r2SCAN+rVV10 predicts that a substrate-free ZrO₂ film 3 cation layers thick, cut parallel to the (111) plane of the monoclinic P21/c crystal (with 4 × (O replaced by 2 F) on each face per 49 Å² cell) (remark: not checked against measurements) has a percent change in the distance between cation planes 1 and 2 with respect to the bulk (counting inward from each surface and averaging the two) of 2.9 %.
r2SCAN+rVV10 gives a t-HfO₂ (001) slab in vacuum (P42/nmc, 8 cation layers) (indexed on a 3.6 × 3.6 × 5.2 Å cell, with 2 × (O replaced by 2 F) on each face per 25 Å² cell) (remark: not checked against measurements; it may have no barrier to the lower form; only metastable) a percent change in the distance between cation planes 1 and 2 with respect to the bulk (counting inward from each surface and averaging the two) of 7.5 %, a percent change in the distance between cation planes 2 and 3 with respect to the bulk (counting inward from each surface and averaging the two) of -1.1 %, a percent change in the distance between cation planes 3 and 4 with respect to the bulk (counting inward from each surface and averaging the two) of -0.7 % and a percent change in the distance between cation planes 4 and 5 with respect to the bulk (counting inward from each surface and averaging the two) of -0.5 %.